Q: What does HSE06 give for a film with its surfaces parallel to the (110) planes of calcium gallium silicide (Ca<sub>3</sub>Ga<sub>4</sub>Si<sub>2</sub>) (film thickness ~8 Å, plane indexed on the ordered lattice)?
A: The calculated energy band gap is 0.00 eV.